DFT results

Crystal	System	Method	Remark	Reactive adsorption energy relative to the gas-phase molecule (negative = exothermic) [eV]
3-hexyne adsorbed on α-cristobalite SiO2(101) with 2.4 OSiMe3 and 2.4 OH per nm²	coverage 0.61 per nm², reacted: C7H13 (with CH3 from the surface, on Si)	ωB97M-V//r2SCAN+rVV10	not checked against measurements; one of several forms of this termination; other products may be lower	-1.61
TaCl5 on a clean silicon (100) surface, p(2×2) reconstruction with asymmetric (buckled) dimers	coverage 0.85 per nm², reacted: split into TaCl4 (on Si) and Cl (on Si), 1 Ta-Cl bond opened	ωB97M-V//r2SCAN+rVV10	the same calculation in r2SCAN+rVV10 missed its lab check; other products may be lower	-2.64
CF2 on aminated m-HfO2(001) (3.8 bridging NH2 and 3.8 bridging OH per nm²)	coverage 0.95 per nm², reacted: CHF2 (with H from the surface, on N)	rev-vdW-DF2//r2SCAN+rVV10	not checked against measurements; the surface is metastable, as it has a lower form; other products may be lower	-2.71